At the rVV10 level, CuAu-ordered In0.5Ga0.5P (P-4m2) (+0.5% strain applied along the [001] axis) shows a strain-induced change in total energy of 0.122 meV/atom and an applied uniaxial stress (σ > 0 for tension) of 0.349 GPa.

At the r2SCAN+SOC level, palmierite-type Sr3V2O8 (biaxial ε_∥ = -3%, (10-10) plane) shows a strain-induced change in total energy of 15.92 meV/atom and an average in-plane normal stress (+ tensile, − compressive) of -6.246 GPa.

At the DFT (PBEsol) level, post-perovskite MgGeO3 (biaxial ε_∥ = -1%, (010) plane) shows a strain-induced change in total energy of 2.653 meV/atom and an average in-plane normal stress (+ tensile, − compressive) of -4.720 GPa.

According to r2SCAN meta-GGA, Cs2GeCl5Br (I4mm) (+0.8% strain applied along the [110] axis) has a strain-induced change in total energy of 0.082 meV/atom and an applied uniaxial stress (σ > 0 for tension) of 0.105 GPa.

At the MACE-MPA-0+D3(BJ) (machine-learned potential) level, Al4SiGe3P4 (Cm) (-1% biaxial strain in the (001) plane) shows a strain-induced change in total energy of 2.201 meV/atom and an average in-plane normal stress (+ tensile, − compressive) of -1.700 GPa.

According to PET-MAD-S 1.6 (machine-learned potential), Ga2Te5 (I4/m) (-1.2% biaxial strain in the (001) plane) has a strain-induced change in total energy of 1.079 meV/atom and an average in-plane normal stress (+ tensile, − compressive) of -0.465 GPa.

According to mBEEF, Na3TeF (Pm-3m) (biaxial ε_∥ = -1.6%, (001) plane) has a strain-induced change in total energy of 2.801 meV/atom and an average in-plane normal stress (+ tensile, − compressive) of -1.133 GPa.

At the PET-OMat-S (machine-learned potential) level, Pt3Au6ZnHg2 (Cmm2) (biaxial ε_∥ = -1%, (100) plane) shows a strain-induced change in total energy of 0.950 meV/atom and an average in-plane normal stress (+ tensile, − compressive) of -0.888 GPa.

According to BEEF-vdW, CaBi2HfO6 (R3) (biaxial ε_∥ = -1.2%, (0001) plane) has a strain-induced change in total energy of 3.174 meV/atom and an average in-plane normal stress (+ tensile, − compressive) of -2.566 GPa.

At the MACE-MPA-0+D3(BJ) (machine-learned potential) level, 2H-GaS (-1.5% strain applied along the [0001] axis) shows a strain-induced change in total energy of 0.508 meV/atom and an applied uniaxial stress (σ > 0 for tension) of -0.542 GPa.

According to SOGGA11, BaSiN2 (I-42d) (+1.6% biaxial strain in the (110) plane) has a strain-induced change in total energy of 2.846 meV/atom and an average in-plane normal stress (+ tensile, − compressive) of 2.150 GPa.

At the DFT-LDA level, SiTe2 (I-42d) (+0.8% uniaxial strain along [001]) (remark: doubtful: it relaxed to a cell whose proportions differ from the given one's by over 8%) shows a strain-induced change in total energy of 0.048 meV/atom and an applied uniaxial stress (σ > 0 for tension) of 0.020 GPa.

According to DFT-LDA, InGaZnO4 (R3m) (-0.75% uniaxial strain along [1-100]) has a strain-induced change in total energy of 0.319 meV/atom and an applied uniaxial stress (σ > 0 for tension) of -1.153 GPa.

According to DFT-LDA, HgPbSe2 (P-4m2) ((110)-plane biaxial strain: +3%, cell clamped out of plane) has a strain-induced change in total energy of 16.32 meV/atom and an average in-plane normal stress (+ tensile, − compressive) of 2.531 GPa.

According to PET-OMAD-S+D3(BJ) (machine-learned potential), NiAs-type MgSe (P63/mmc) (+1.5% biaxial strain in the (0001) plane) has a strain-induced change in total energy of 3.901 meV/atom and an average in-plane normal stress (+ tensile, − compressive) of 2.097 GPa.

At the DFT (PBEsol) level, Ba3MoO6 (C2/m) (+0.75% biaxial strain in the (001) plane) shows a strain-induced change in total energy of 0.595 meV/atom and an average in-plane normal stress (+ tensile, − compressive) of 0.771 GPa.

At the PET-MAD-S 1.6 (machine-learned potential) level, monoclinic HfO2 (P2_1/c) (-2.4% strain applied along the [100] axis) shows a strain-induced change in total energy of 4.803 meV/atom and an applied uniaxial stress (σ > 0 for tension) of -5.342 GPa.

According to DFT (PBEsol), BSi2As (I-42d) (biaxial ε_∥ = +0.75%, (001) plane) has a strain-induced change in total energy of 1.118 meV/atom and an average in-plane normal stress (+ tensile, − compressive) of 1.594 GPa.

According to PET-OMAD-S+D3(BJ) (machine-learned potential), Al3PSb2 (I-4m2) (-0.5% biaxial strain in the (110) plane) has a strain-induced change in total energy of 0.347 meV/atom and an average in-plane normal stress (+ tensile, − compressive) of -0.438 GPa.

At the PET-OMat-S+D3(BJ) (machine-learned potential) level, rock-salt ZnO (Fm-3m) (+1.5% uniaxial strain along [001], other dimensions held) shows a strain-induced change in total energy of 1.514 meV/atom and an applied uniaxial stress (σ > 0 for tension) of 3.158 GPa.

According to MACE-MPA-0 (machine-learned potential), CsAlS2 (C2/c) (+0.8% strain applied along the [010] axis) has a strain-induced change in total energy of 0.095 meV/atom and an applied uniaxial stress (σ > 0 for tension) of 0.118 GPa.

At the r2SCAN meta-GGA level, Ga2AlN3 (Imm2) ((001)-plane biaxial strain: +2%, cell clamped out of plane) shows a strain-induced change in total energy of 11.55 meV/atom and an average in-plane normal stress (+ tensile, − compressive) of 8.242 GPa.

According to DFT (PBEsol), Pb3O4 (Pbam) ((100)-plane biaxial strain: +1.5%, cell clamped out of plane) has a strain-induced change in total energy of 3.359 meV/atom and an average in-plane normal stress (+ tensile, − compressive) of 2.068 GPa.

At the DFT (PBEsol) level, In2GaN3 (P-3m1) (+0.75% strain applied along the [0001] axis) shows a strain-induced change in total energy of 0.654 meV/atom and an applied uniaxial stress (σ > 0 for tension) of 2.610 GPa.